First-principles data

compound & theory & height of W relative to the top atomic plane of the clean surface [Å] & off-site displacement of W [Å] & closest tungsten–nitrogen contact distance [Å] & closest tungsten–tantalum contact distance [Å] & W Bader charge [e] & maximum host-atom displacement [Å] \\
\hline
W in place of one Ta atom 3.7 Å below the N-terminated ε-TaN(10-11) surface & rev-vdW-DF2 & -3.71 & 0.01 & 2.12 & 2.93 & 1.55 & 0.04 \\